At the r2SCAN+rVV10 level, the etch step I(g) → I (on the site's own Ge), with none of the surface's bonds parted (the first reaction of I• near the Ge-Ge back bond of (*Ge)3GeI) on Ge(111) covered by 1 ML H (one per top Ge atom) (1.25 nm² cell) (remark: its electronic state is in doubt; the saddle may be that of another motion) shows a ZPE(TS) − ZPE(adsorbed state) of -0.01 eV.
According to r2SCAN+rVV10, the reaction O-H* + Si3H8 → O-SiH2(SiH3)* + SiH4 (first ligand exchange) on non-crystalline SiO2 bearing 4.1 surface OH groups per nm² (1.45 nm² cell) (remark: one patch of a glass that a learned potential made) has a change in zero-point energy from the adsorbed initial state to the transition state of -0.08 eV, a ZPE correction to the TS energy (relative to separated reactants) of -0.03 eV, a ΔZPE_ads (pre-reaction state) of 0.05 eV and a change in zero-point energy from isolated reactants to isolated products of -0.05 eV.